{"compound": "aqueous, acetic acid-promoted hydrolysis of the Si–N linkage of the silicon nitride cluster Si(OH)3–N(SiH3)2", "system": "3 additional explicit water molecules, 1 M etchant, associative mechanism", "method": "ωB97M-V/C-PCM//B3LYP-D4", "remark": "this method missed its lab check", "ΔG of the reactant complex vs. separated reactants (25 °C) [kJ mol⁻¹]": 12.3, "ΔG_TS1 relative to the sum of the isolated reactants (Si–O bond making, T = 25 °C) [kJ mol⁻¹]": 82.9, "ΔG(INT) vs. separated reactants (adduct, 25 °C) [kJ mol⁻¹]": 56.5, "Gibbs free energy of the product complex relative to the separated reactants at 25 °C [kJ mol⁻¹]": -7.1}
{"compound": "aqueous-phase Si–N bond scission by H3PO4 + H3O⁺ in the SiCN model cluster Si(CH2SiH3)(OH)2-NHSiH3", "system": "3 additional explicit water molecules, 1 M preassociated etchant, associative pathway", "method": "ωB97M-V/C-PCM//B3LYP-D4", "remark": "this method missed its lab check", "ΔG of the reactant complex vs. separated reactants (25 °C) [kJ mol⁻¹]": 14.9, "ΔG_TS1 relative to the sum of the isolated reactants (Si–O bond making, T = 25 °C) [kJ mol⁻¹]": 51.0, "ΔG(INT) vs. separated reactants (adduct, 25 °C) [kJ mol⁻¹]": 20.7, "Gibbs free energy of the product complex relative to the separated reactants at 25 °C [kJ mol⁻¹]": -51.1}
{"compound": "the aqueous cleavage of the Si-H bond of Si(OH)3-H by NH2O⁻", "system": "3 further explicit waters, etchant at 1 mol/L, associative path", "method": "PBE0-D3(BJ)/SMD//B3LYP-D4", "remark": "this method missed its lab check", "ΔG of the reactant complex vs. separated reactants (25 °C) [kJ mol⁻¹]": -32.1, "ΔG_TS1 relative to the sum of the isolated reactants (Si–O bond making, T = 25 °C) [kJ mol⁻¹]": 11.6, "Gibbs energy change from the separated reactants to the first intermediate (adduct) at 25 °C [kJ mol⁻¹]": 3.0, "free energy of the second transition state (Si–H bond breaking) relative to the isolated reactants at 25 °C [kJ mol⁻¹]": 37.8, "G(INT2) − G(separated reactants) at 25 °C (bond broken, new group on the center) [kJ mol⁻¹]": 8.1, "Gibbs free energy of the product complex relative to the separated reactants at 25 °C [kJ mol⁻¹]": -86.8}
{"compound": "the aqueous cleavage of the Ge-O bond of Ge(OGeH3)2(OH)-OGeH3 (a cluster model of GeO2) by HF2⁻", "system": "3 further explicit waters, etchant at 1 mol/L, associative path", "method": "ωB97M-V/SMD//B3LYP-D4", "remark": "this method missed its lab check", "ΔG of the reactant complex vs. separated reactants (25 °C) [kJ mol⁻¹]": 15.5, "ΔG_TS1 relative to the sum of the isolated reactants (Ge–F bond making, T = 25 °C) [kJ mol⁻¹]": 35.8, "Gibbs energy change from the separated reactants to the first intermediate (adduct) at 25 °C [kJ mol⁻¹]": 14.2, "Gibbs free energy change from the separated reactants to the second intermediate, an adduct, at 25 °C [kJ mol⁻¹]": 14.0, "Gibbs free energy of the product complex relative to the separated reactants at 25 °C [kJ mol⁻¹]": -6.0}
{"compound": "water attack facilitated by NH3(aq) on the SiN_x model cluster Si(NH2)(OH)2-NH2 with rupture of the Si–N bond", "system": "3 additional explicit water molecules, 1 M etchant, associative mechanism", "method": "ωB97M-V/C-PCM//B3LYP-D4", "remark": "this method missed its lab check", "ΔG of the reactant complex vs. separated reactants (25 °C) [kJ mol⁻¹]": 27.5, "ΔG at 25 °C from the separated reactants to the first transition state (Si–O bond formation with hydrogen transfer) [kJ mol⁻¹]": 57.8, "Gibbs energy change from the separated reactants to the first intermediate (adduct) at 25 °C [kJ mol⁻¹]": 30.4, "Gibbs free energy change from the separated reactants to the second intermediate, an adduct, at 25 °C [kJ mol⁻¹]": 6.1, "Gibbs free energy of TS3 (Si-N bond cleavage) relative to the separated reactants at 25 °C [kJ mol⁻¹]": 12.0, "Gibbs free energy of the product complex relative to the separated reactants at 25 °C [kJ mol⁻¹]": -38.6}
{"compound": "Si-O bond breaking by H2O in the water-solvated Si(OH)2F-OSi(OH)3 cluster model of SiO2", "system": "with 1 more explicit water, in pure H2O, adduct-forming associative path", "method": "r2SCAN-D4/SMD//B3LYP-D4", "remark": "this method missed its lab check", "ΔG of the reactant complex vs. separated reactants (25 °C) [kJ mol⁻¹]": -2.6, "ΔG_TS1 relative to the sum of the isolated reactants (Si–O bond making, T = 25 °C) [kJ mol⁻¹]": 37.6, "Gibbs energy change from the separated reactants to the first intermediate (adduct) at 25 °C [kJ mol⁻¹]": 31.7, "free energy at 25 °C of the second activated complex (2 hydrogen transfers) relative to the sum of the individual reactant free energies [kJ mol⁻¹]": 65.8, "Gibbs free energy change from the separated reactants to the second intermediate, an adduct, at 25 °C [kJ mol⁻¹]": 48.5, "Gibbs free energy of the product complex relative to the separated reactants at 25 °C [kJ mol⁻¹]": 19.4}
{"compound": "the aqueous cleavage of the Si-O bond of Si(OH)3-OSiH3 (a cluster model of SiO2) by H3PO4", "system": "4 further explicit waters, etchant at 1 mol/L, associative path", "method": "r2SCAN-D4/SMD//B3LYP-D4", "remark": "this method missed its lab check", "ΔG of the reactant complex vs. separated reactants (25 °C) [kJ mol⁻¹]": 11.7, "ΔG(INT) vs. separated reactants (adduct, 25 °C) [kJ mol⁻¹]": 42.8, "ΔG(separated reactants → TS2) for Si–O bond cleavage with transfer of hydrogen at 25 °C [kJ mol⁻¹]": 56.9, "Gibbs free energy of the product complex relative to the separated reactants at 25 °C [kJ mol⁻¹]": 19.7}
{"compound": "breaking of the Si-N bond of the SiN_x model cluster Si(NHSiH3)(OH)2-NHSiH3 by the H3PO4/H3O⁺ pair in water", "system": "3 additional explicit water molecules, 1 M preassociated etchant, associative pathway", "method": "r2SCAN-D4/SMD//B3LYP-D4", "remark": "this method missed its lab check", "ΔG of the reactant complex vs. separated reactants (25 °C) [kJ mol⁻¹]": 20.3, "ΔG_TS1 relative to the sum of the isolated reactants (Si–O bond making, T = 25 °C) [kJ mol⁻¹]": 28.8, "Gibbs energy change from the separated reactants to the first intermediate (adduct) at 25 °C [kJ mol⁻¹]": -2.5, "Gibbs free energy change from the separated reactants to the second intermediate, an adduct, at 25 °C [kJ mol⁻¹]": 1.9, "free energy of the second transition state (Si–N bond breaking) relative to the isolated reactants at 25 °C [kJ mol⁻¹]": 10.5, "Gibbs free energy of the product complex relative to the separated reactants at 25 °C [kJ mol⁻¹]": -46.4}
{"compound": "the aqueous cleavage of the Ga-O bond of Ga(OH)2(H2O)-OSn(OH)3 (a cluster model of an oxide of In, Ga, Zn or Sn, such as IGZO or ITO) by H3PO4", "system": "3 further explicit waters, etchant at 1 mol/L, a path on which the metal first binds the new group", "method": "ωB97M-V/SMD//B3LYP-D4", "remark": "this method missed its lab check; includes the metal's uptake of water; the metal may hold too few waters; forms with a further bridge, which can be much lower, were left out", "ΔG of the reactant complex vs. separated reactants (25 °C) [kJ mol⁻¹]": -85.8, "Gibbs free energy of the product complex relative to the separated reactants at 25 °C [kJ mol⁻¹]": -82.4}
{"compound": "the aqueous cleavage of the Si-O bond of Si(OSiH3)F2-OSiH3 (a cluster model of SiO2) by water", "system": "6 further explicit waters, in pure water, associative path", "method": "r2SCAN-D4/SMD//B3LYP-D4", "remark": "this method missed its lab check", "ΔG of the reactant complex vs. separated reactants (25 °C) [kJ mol⁻¹]": 24.8, "ΔG_TS1 relative to the sum of the isolated reactants (Si–O bond making, T = 25 °C) [kJ mol⁻¹]": 36.5, "Gibbs energy change from the separated reactants to the first intermediate (adduct) at 25 °C [kJ mol⁻¹]": 14.7, "Gibbs free energy change from the separated reactants to the second intermediate, an adduct, at 25 °C [kJ mol⁻¹]": 12.0, "ΔG(isolated reactants → TS3) at 25 °C with Si-O bond breaking and H transfer in TS3 [kJ mol⁻¹]": 39.1, "Gibbs free energy of the product complex relative to the separated reactants at 25 °C [kJ mol⁻¹]": 20.9}
{"compound": "the aqueous cleavage of the Si-N bond of Si(CH2SiH3)(OH)2-NHSiH3 (a cluster model of SiCN) by HF with HCl", "system": "3 further explicit waters, etchant at 1 mol/L, its parts already together, associative path", "method": "PBE0-D3(BJ)/SMD//B3LYP-D4", "remark": "this method missed its lab check", "ΔG of the reactant complex vs. separated reactants (25 °C) [kJ mol⁻¹]": -2.6, "ΔG_TS1 relative to the sum of the isolated reactants (Si–F bond making, T = 25 °C) [kJ mol⁻¹]": 29.4, "ΔG(INT) vs. separated reactants (adduct, 25 °C) [kJ mol⁻¹]": -9.6, "free energy of the second transition state (Si–N bond breaking) relative to the isolated reactants at 25 °C [kJ mol⁻¹]": -5.0, "Gibbs free energy of the product complex relative to the separated reactants at 25 °C [kJ mol⁻¹]": -74.8}
{"compound": "aqueous cleavage of the Si-O bond of Si(OH)3-OC2H5 (a cluster model of deposited SiO2) by water (helped by H3PO4)", "system": "3 additional explicit water molecules, 1 M etchant, associative mechanism", "method": "LC-ωPBE-D3(BJ)/SMD//B3LYP-D4", "remark": "this method missed its lab check", "ΔG of the reactant complex vs. separated reactants (25 °C) [kJ mol⁻¹]": 21.8, "Gibbs energy change from the separated reactants to the first intermediate (adduct) at 25 °C [kJ mol⁻¹]": 67.4, "Gibbs energy ΔG of transition state 2 (transfer of hydrogen) relative to the infinitely separated reactants at 25 °C [kJ mol⁻¹]": 64.2, "Gibbs free energy change from the separated reactants to the second intermediate, an adduct, at 25 °C [kJ mol⁻¹]": 67.7, "Gibbs free energy of the product complex relative to the separated reactants at 25 °C [kJ mol⁻¹]": 8.2}
{"compound": "HF2⁻ attack on an In(OH)2(H2O)-OIn(OH)2(H2O) cluster representing In2O3 with In–O bond rupture in aqueous medium", "system": "3 additional explicit H₂O, etchant at 1 mol L⁻¹, path starting with binding of the new group at the metal center", "method": "PBE0-D3(BJ)/SMD//B3LYP-D4", "remark": "this method missed its lab check; includes the metal's uptake of water; the metal may hold too few waters; forms with a further bridge, which can be much lower, were left out", "ΔG of the reactant complex vs. separated reactants (25 °C) [kJ mol⁻¹]": -48.2, "Gibbs free energy of the first transition state (In-F bond formation and In-O bond cleavage) relative to the separated reactants at 25 °C [kJ mol⁻¹]": -11.4, "free-energy difference at 25 °C (first intermediate, with the bond intact and a non-water entering group attached to the metal, minus separated reactants) [kJ mol⁻¹]": -64.1}
{"compound": "Ti-O bond breaking by HF(aq) in TiO2 modeled as a Ti(OH)3-OTi(OH)3 cluster", "system": "6 additional explicit H₂O, etchant at 1 mol L⁻¹, path starting with binding of the new group at the metal center", "method": "LC-ωPBE-D3(BJ)/SMD//B3LYP-D4", "remark": "this method missed its lab check; includes the metal's uptake of water; the metal may hold too few waters; forms with a further bridge, which can be much lower, were left out", "ΔG of the reactant complex vs. separated reactants (25 °C) [kJ mol⁻¹]": -13.1, "ΔG_TS1 relative to the sum of the isolated reactants (Ti–F bond making, T = 25 °C) [kJ mol⁻¹]": 15.4, "ΔG(INT) relative to isolated reactants (bond unbroken, new metal-bound group other than H₂O, T = 25 °C) [kJ mol⁻¹]": -38.8, "free energy of the second transition state (Ti–O bond breaking) relative to the isolated reactants at 25 °C [kJ mol⁻¹]": -9.2, "Gibbs free energy of the product complex relative to the separated reactants at 25 °C [kJ mol⁻¹]": -16.6}
{"compound": "aqueous cleavage of the Ti-N bond of Ti(OOH)(OH)2-NHTi(OH)3 (a cluster model of titanium nitride in peroxide) by HCl", "system": "microsolvated by 3 additional H2O, c(preassociated etchant) = 1 mol/L, entering ligand first adds to the metal center", "method": "r2SCAN-D4/SMD//B3LYP-D4", "remark": "this method missed its lab check; includes the metal's uptake of water; the metal may hold too few waters; forms with a further bridge, which can be much lower, were left out", "ΔG of the reactant complex vs. separated reactants (25 °C) [kJ mol⁻¹]": -47.9, "ΔG_TS1 relative to the sum of the isolated reactants (Ti–Cl bond making, T = 25 °C) [kJ mol⁻¹]": -15.5, "Gibbs free energy of the product complex relative to the separated reactants at 25 °C [kJ mol⁻¹]": -115.0}
{"compound": "the aqueous cleavage of the Si-O bond of Si(CH3)2(OH)-OSi(OH)3 (a cluster model of a low-k organosilicate) by H2F3⁻", "system": "3 further explicit waters, etchant at 1 mol/L, associative path", "method": "r2SCAN-D4/SMD//B3LYP-D4", "remark": "this method missed its lab check", "ΔG of the reactant complex vs. separated reactants (25 °C) [kJ mol⁻¹]": -14.6, "ΔG at 25 °C from the separated reactants to the first transition state (Si–F bond formation with hydrogen transfer) [kJ mol⁻¹]": 62.6, "ΔG(INT) vs. separated reactants (adduct, 25 °C) [kJ mol⁻¹]": 57.7, "free energy of the second transition state (Si–O bond breaking) relative to the isolated reactants at 25 °C [kJ mol⁻¹]": 61.9, "Gibbs free energy of the product complex relative to the separated reactants at 25 °C [kJ mol⁻¹]": -11.7}
{"compound": "Si-O bond breaking by H2O in the water-solvated Si(OH)2F-OSiH3 cluster model of SiO2", "system": "no extra explicit H2O, [etchant] = 1 M, associative mechanism", "method": "r2SCAN-D4/SMD//B3LYP-D4", "remark": "this method missed its lab check", "ΔG of the reactant complex vs. separated reactants (25 °C) [kJ mol⁻¹]": 1.7, "ΔG_TS1 relative to the sum of the isolated reactants (Si–O bond making, T = 25 °C) [kJ mol⁻¹]": 38.6, "ΔG(INT) vs. separated reactants (adduct, 25 °C) [kJ mol⁻¹]": 36.5, "ΔG(separated reactants → TS2) for Si–O bond cleavage with transfer of hydrogen at 25 °C [kJ mol⁻¹]": 116.4, "Gibbs free energy of the product complex relative to the separated reactants at 25 °C [kJ mol⁻¹]": 22.5}
{"compound": "HF2⁻ attack on a SiF3-OSi(OH)3 cluster representing SiO2 with Si–O bond rupture in aqueous medium", "system": "4 additional explicit water molecules, 1 M etchant, associative mechanism", "method": "LC-ωPBE-D3(BJ)/SMD//B3LYP-D4", "remark": "this method missed its lab check", "ΔG of the reactant complex vs. separated reactants (25 °C) [kJ mol⁻¹]": 7.3, "Gibbs energy change from the separated reactants to the first intermediate (adduct) at 25 °C [kJ mol⁻¹]": -30.9, "relative Gibbs energy of TS2 (Si-F formation and H transfer, 25 °C, separated reactants = 0) [kJ mol⁻¹]": -6.1, "Gibbs free energy change from the separated reactants to the second intermediate, an adduct, at 25 °C [kJ mol⁻¹]": -29.7, "Gibbs energy of the third reaction intermediate (adduct) minus the summed Gibbs energies of the individual reactants at 25 °C [kJ mol⁻¹]": -44.4, "fourth transition-state free energy with respect to infinitely separated reactants (silicon–oxygen bond cleavage, 25 °C) [kJ mol⁻¹]": -20.2}
{"compound": "the aqueous cleavage of the Si-Si bond of SiH3-SiH3 (a cluster model of silicon) by OH⁻", "system": "no further explicit waters, etchant at 1 mol/L, associative path", "method": "ωB97M-V/SMD//B3LYP-D4", "remark": "this method missed its lab check; with so few waters the separated reactants lie too high, so the etchant seems too reactive", "ΔG of the reactant complex vs. separated reactants (25 °C) [kJ mol⁻¹]": 14.7, "Gibbs energy change from the separated reactants to the first intermediate (adduct) at 25 °C [kJ mol⁻¹]": -18.2, "G(INT2) − G(separated reactants) at 25 °C (bond broken, new group on the center) [kJ mol⁻¹]": -35.3, "Gibbs energy ΔG of transition state 3 (hydrogen transfer step) with respect to infinitely separated reactants at 25 °C [kJ mol⁻¹]": -25.1, "Gibbs free energy of the product complex relative to the separated reactants at 25 °C [kJ mol⁻¹]": -102.2}
{"compound": "Ge-H bond cleavage of cluster GeH2(SiH3)-H (SiGe model) by HF2⁻(aq) with NH4⁺(aq)", "system": "explicit solvation by 3 extra waters, 1 molar etchant in preassociated form, direct channel, not via an adduct", "method": "LC-ωPBE-D3(BJ)/SMD//B3LYP-D4", "remark": "this method missed its lab check", "ΔG of the reactant complex vs. separated reactants (25 °C) [kJ mol⁻¹]": 26.4, "ΔG(separated reactants → TS) at 25 °C for Ge–H rupture accompanied by Ge–F formation and H transfer [kJ mol⁻¹]": 135.4, "Gibbs free energy of the product complex relative to the separated reactants at 25 °C [kJ mol⁻¹]": 24.9}
{"compound": "aqueous cleavage of the Si-Si bond of SiH(OSiH3)(SiH3)-SiH3 (a cluster model of silicon's native oxide) by HF2⁻ with NH4⁺", "system": "3 additional explicit water molecules, 1 M preassociated etchant, associative pathway", "method": "r2SCAN-D4/SMD//B3LYP-D4", "remark": "this method missed its lab check", "ΔG of the reactant complex vs. separated reactants (25 °C) [kJ mol⁻¹]": 32.7, "ΔG_TS1 vs. isolated reactants (Si–F bond making plus 2 H transfers, T = 25 °C) [kJ mol⁻¹]": 43.0, "Gibbs energy change from the separated reactants to the first intermediate (adduct) at 25 °C [kJ mol⁻¹]": 38.7, "ΔG(separated reactants → TS2) for Si–Si bond cleavage at 25 °C [kJ mol⁻¹]": 82.9, "G(INT2) − G(separated reactants) at 25 °C (bond broken, new group on the center) [kJ mol⁻¹]": 71.3, "Gibbs free energy of the third transition state (Si–F bond formation with 3 H transfers) relative to the separated reactants at 25 °C [kJ mol⁻¹]": 68.4}
{"compound": "H3PO4-aided aqueous reaction of water with the SiGe model cluster SiH(GeH3)2-OH that breaks the Si–O bond", "system": "3 additional explicit water molecules, 1 M etchant, associative mechanism", "method": "LC-ωPBE-D3(BJ)/SMD//B3LYP-D4", "remark": "this method missed its lab check", "ΔG of the reactant complex vs. separated reactants (25 °C) [kJ mol⁻¹]": 16.7, "ΔG_TS1 vs. isolated reactants (Si–O bond making plus 2 H transfers, T = 25 °C) [kJ mol⁻¹]": 61.8, "ΔG(INT) vs. separated reactants (adduct, 25 °C) [kJ mol⁻¹]": 62.8, "Gibbs free energy of the product complex relative to the separated reactants at 25 °C [kJ mol⁻¹]": 20.2}
{"compound": "the aqueous cleavage of the Si-O bond of Si(OH)3-OH by acid hydrolysis with H3O⁺", "system": "no further explicit waters, etchant at 1 mol/L, associative path", "method": "LC-ωPBE-D3(BJ)/SMD//B3LYP-D4", "remark": "this method missed its lab check; with so few waters the separated reactants lie too high, so the etchant seems too reactive", "ΔG of the reactant complex vs. separated reactants (25 °C) [kJ mol⁻¹]": -3.4, "ΔG_TS1 relative to the sum of the isolated reactants (Si–O bond making, T = 25 °C) [kJ mol⁻¹]": 46.3, "ΔG(INT) vs. separated reactants (adduct, 25 °C) [kJ mol⁻¹]": 25.2, "free energy of the second transition state (Si–O bond breaking) relative to the isolated reactants at 25 °C [kJ mol⁻¹]": 46.0, "Gibbs free energy of the product complex relative to the separated reactants at 25 °C [kJ mol⁻¹]": -2.9}
{"compound": "Hf-O bond breaking by H2O in the water-solvated Hf(OH)3-OHf(OH)3 cluster model of HfO2", "system": "no added explicit water, 1 mol L⁻¹ etchant, hydrolytic cleavage path", "method": "ωB97M-V/C-PCM//B3LYP-D4", "remark": "this method missed its lab check; includes the metal's uptake of water; the metal may hold too few waters; forms with a further bridge, which can be much lower, were left out", "ΔG of the reactant complex vs. separated reactants (25 °C) [kJ mol⁻¹]": -35.1, "free energy barrier to Hf–O bond breaking measured from the isolated reactants at 25 °C [kJ mol⁻¹]": 38.9, "Gibbs free energy of the product complex relative to the separated reactants at 25 °C [kJ mol⁻¹]": 43.1}